{"compound": "triclinic HfZrO4", "space_group": "P-1", "system": "H_O, ordered alloy, host site 2i (neighbors: 1 × Hf, 2 × Zr, 1 × O, ⟨d⟩ = 2.20 Å)", "method": "r2SCAN", "remark": "this charge state isn't settled", "nearest-neighbour H–Hf distance, charge state -2 [Å]": 1.98, "off-center displacement of H (charge state -2) [Å]": 1.30}